{"formula": "Cd2ZnSeSTe", "sg": "Pmm2", "case": "neutral Zn vacancy (next to 2 S and 2 Te), 24-atom cell", "xc": "DFT-PBE", "average outward relaxation of the first-neighbor shell around the defect [Å]": -0.081, "largest atomic shift in the host crystal [Å]": 0.203}
{"formula": "cubic BaZrO₃", "case": "neutral V_Ba center, 40 atoms/cell", "xc": "DFT-PBE", "average outward relaxation of the first-neighbor shell around the defect [Å]": 0.121, "largest atomic shift in the host crystal [Å]": 0.121}
{"formula": "HfZrTi2O8", "sg": "Cm", "case": "neutral O vacancy (site 2 of 8), 36-atom cell", "xc": "DFT (r2SCAN)", "average outward relaxation of the first-neighbor shell around the defect [Å]": 0.007, "largest atomic shift in the host crystal [Å]": 0.134}
{"formula": "Mg3Mn2O5", "sg": "C2/m", "case": "neutral O vacancy (next to 2 Mg and 4 Mn), 30-atom cell", "xc": "DFT-PBEsol", "remark": "not the ground state", "average outward relaxation of the first-neighbor shell around the defect [Å]": -0.028, "largest atomic shift in the host crystal [Å]": 0.076}
{"formula": "ilmenite-type MnSnO3", "sg": "R-3", "case": "neutral Sn-on-Mn antisite, 40-atom cell", "xc": "DFT (r2SCAN)", "average outward relaxation of the first-neighbor shell around the defect [Å]": 0.115, "largest atomic shift in the host crystal [Å]": 0.234}
{"formula": "Br8 Cd1 Li3 Na3", "sg": "No. 12", "case": "neutral V_Li center (site 2 of 2), 30 atoms/cell", "xc": "DFT-PBEsol", "average outward relaxation of the first-neighbor shell around the defect [Å]": 0.187, "largest atomic shift in the host crystal [Å]": 0.243}
{"formula": "Zr2GeSiO8", "sg": "Cmm2", "case": "neutral Zr vacancy (site 2 of 2), 24-atom cell", "xc": "DFT-PBE", "average outward relaxation of the first-neighbor shell around the defect [Å]": 0.117, "largest atomic shift in the host crystal [Å]": 0.161}
{"formula": "scheelite-type PbMoO₄", "case": "neutral V_O center, 24 atoms/cell", "xc": "DFT (r2SCAN)", "average outward relaxation of the first-neighbor shell around the defect [Å]": 0.174, "largest atomic shift in the host crystal [Å]": 0.732}
{"formula": "Pd1 S1 Se1", "sg": "No. 14", "case": "neutral Pd_Se center, 24 atoms/cell", "xc": "rev-vdW-DF2", "average outward relaxation of the first-neighbor shell around the defect [Å]": -0.141, "largest atomic shift in the host crystal [Å]": 0.506}
{"formula": "wurtzite InP", "sg": "P63mc", "case": "neutral In vacancy, 36-atom cell", "xc": "DFT-PBE", "average outward relaxation of the first-neighbor shell around the defect [Å]": -0.131, "largest atomic shift in the host crystal [Å]": 0.162}
{"formula": "As3 In5 P2", "sg": "No. 44", "case": "neutral V_In center (next to 4 As), 30 atoms/cell", "xc": "DFT-PBE", "average outward relaxation of the first-neighbor shell around the defect [Å]": -0.360, "largest atomic shift in the host crystal [Å]": 0.396}
{"formula": "Mo1 P1 Ru1", "sg": "No. 157", "case": "neutral V_P center (9-fold site), 27 atoms/cell", "xc": "DFT-PBE", "average outward relaxation of the first-neighbor shell around the defect [Å]": -0.123, "largest atomic shift in the host crystal [Å]": 0.381}
{"formula": "SbVC2", "sg": "R3m", "case": "neutral Sb-on-V antisite, 28-atom cell", "xc": "DFT-PBE", "average outward relaxation of the first-neighbor shell around the defect [Å]": 0.182, "largest atomic shift in the host crystal [Å]": 0.199}
{"formula": "Sb2 Se1 Te2", "sg": "No. 1", "case": "neutral V_Se center (3-fold site), 30 atoms/cell", "xc": "DFT-PBE", "average outward relaxation of the first-neighbor shell around the defect [Å]": -0.066, "largest atomic shift in the host crystal [Å]": 0.324}
{"formula": "Cu1 Fe1 Mn2 O6", "sg": "No. 146", "case": "neutral V_Cu center, 40 atoms/cell", "xc": "DFT-PBEsol", "average outward relaxation of the first-neighbor shell around the defect [Å]": 0.051, "largest atomic shift in the host crystal [Å]": 0.132}
{"formula": "MoSTe", "sg": "P3m1", "case": "neutral S vacancy (site 1 of 4), 36-atom cell", "xc": "PBE+D3(BJ)", "average outward relaxation of the first-neighbor shell around the defect [Å]": 0.042, "largest atomic shift in the host crystal [Å]": 0.130}